Computed values

| Compound | Space group | Case | Functional | Remark | net spin magnetic moment per cell [μ_B] | Maximum spin magnetic moment on a single atom [μ_B] |
|---|---|---|---|---|---|---|
| GeO4Sn | I-4m2 | Bi substituting for Sn (Bi_Sn), site fraction 1/5 | revTPSS | doubtful: the moment doesn't fit the electron count, so bands are partly filled on this k-mesh | 0.594 | 0.101 |
| sodium iodide (NaI) | I4/mmm | Hg substituting for Na (Hg_Na), (001)-oriented, in-plane biaxial strain of -1.2%, 1 of 16 sites doped | DFT-PBEsol | - | 0.922 | 0.299 |
| M'-O4TaY | - | N substituting for O (N_O) (4-fold site), doped with 12.5% nitrogen | DFT-PBEsol | - | 1 | 0.428 |
| barium strontium titanium oxide (BaSrTi2O6) | I4mm | neutral O monovacancy (V_O) (5-fold site), 30-atom simulation cell | DFT-PBE | doubtful | 0.221 | 0.109 |
| Cd3S2Se | P3m1 | Ga substituting for Cd (Ga_Cd) (site 5 of 6), site fraction 1/18 | DFT-PBE | doubtful: the moment doesn't fit the electron count, so bands are partly filled on this k-mesh | 0.555 | 0.091 |
| tetragonal rutile O2Sn | - | neutral F in an interstitial position (F_i), 24-atom simulation cell | DFT-PBE | - | 1 | 0.279 |
| gamma-N4Si3 | Fd-3m | Fe substituting for Si (Fe_Si) (6-fold site), doped with 16.7% iron | DFT-PBE | - | 2 | 1.720 |
| Al4AsGaP4 | Cm | neutral Al monovacancy (V_Al) (site 4 of 4), 30-atom simulation cell | mBJ | - | 3 | 0.334 |
| Ge3Sn3N8 | C2 | neutral N vacancy (site 3 of 4), 28-atom cell | DFT (r2SCAN) | - | 1 | 0.089 |
| ScCu2GaO4 | P-3m1 | Hg substituting for Ga, 1 in 4 | DFT-PBEsol | - | 0.998 | 0.087 |
| GeSi | Amm2 | Co substituting for Si (Co_Si) (next to 4 Ge), -1.2% equibiaxial strain in (100) ∥ cubic {110}, replacing 1 in every 16 | DFT (LDA) | doubtful: the moment doesn't fit the electron count, so bands are partly filled on this k-mesh | 0.613 | 0.453 |
| BiSbTe3 | - | neutral Bi-on-Te antisite (next to 3 Bi and 3 Sb) in a sheet, 20-atom cell | revPBE | doubtful: the moment doesn't fit the electron count, so bands are partly filled on this k-mesh | 0.768 | 0.085 |
| gallium aluminum nitride (GaAlN2) | P3m1 | neutral Al self-interstitial (Al_i), +1.6% biaxial strain in the (0001) plane, 32-atom supercell | DFT-PBE | doubtful | 0.145 | 0.013 |
| zinc cadmium telluride (ZnCdTe2) | I-42d | neutral Zn monovacancy (V_Zn), 32-atom simulation cell | DFT-PBEsol | doubtful | 0.160 | 0.018 |
| GeLi2O4Zn | Pc | N substituting for O (N_O) (site 3 of 4), doped with 12.5% nitrogen | DFT-PBEsol | - | 1 | 0.525 |
| GeN4Si2 | P21/m | neutral Si monovacancy (V_Si) (site 1 of 2), 28-atom simulation cell | DFT-PBEsol | doubtful: the moment doesn't fit the electron count, so bands are partly filled on this k-mesh | 2.877 | 0.670 |